DFT results

r2SCAN gives the 193Ir Mössbauer spectrum of LaIrB (lanthanum iridium boride) (Cmce) an Ir Mössbauer isomer shift with respect to iridium metal of 1.73 mm/s.

r2SCAN gives the 193Ir Mössbauer spectrum of SrIrAl intermetallic (P4/nmm) an Ir Mössbauer isomer shift with respect to iridium metal of 1.85 mm/s.

r2SCAN predicts that the 193Ir Mössbauer spectrum of IrPt2Ge4 (C2/m) has an Ir Mössbauer isomer shift with respect to iridium metal of -0.29 mm/s.

r2SCAN gives the 193Ir Mössbauer spectrum of SrIrAlSi2 (strontium iridium aluminum silicide) (I-4m2) an Ir Mössbauer isomer shift with respect to iridium metal of -0.09 mm/s.

r²SCAN+rVV10 gives the 193Ir Mössbauer spectrum of Pt2IrS6 (C2/m) an Ir Mössbauer isomer shift with respect to iridium metal of -0.18 mm/s.

r2SCAN predicts that the 193Ir Mössbauer spectrum of Mg5IrAg intermetallic (P4/mmm) has an Ir Mössbauer isomer shift with respect to iridium metal of 1.07 mm/s.

r2SCAN gives the 193Ir Mössbauer spectrum of IrAgZn2 intermetallic (P4/mmm) an Ir Mössbauer isomer shift with respect to iridium metal of -0.98 mm/s.

r2SCAN predicts that the 193Ir Mössbauer spectrum of IrPt2Cu intermetallic (R-3m) has an Ir Mössbauer isomer shift with respect to iridium metal of -0.36 mm/s.

r2SCAN predicts that the 193Ir Mössbauer spectrum of IrPdAs (P4/nmm) has an Ir Mössbauer isomer shift with respect to iridium metal of -1.17 mm/s.

r2SCAN predicts that the 193Ir Mössbauer spectrum of NiIr2InB (nickel iridium indium boride) (P4/mmm) has an Ir Mössbauer isomer shift with respect to iridium metal of -1.08 mm/s.

r2SCAN gives the 193Ir Mössbauer spectrum of BaMg2IrIn (P4/mmm) an Ir Mössbauer isomer shift with respect to iridium metal of 0.27 mm/s.

r2SCAN predicts that the 193Ir Mössbauer spectrum of Y4Ir2Au intermetallic (R-3m) has an Ir Mössbauer isomer shift with respect to iridium metal of 2.21 mm/s.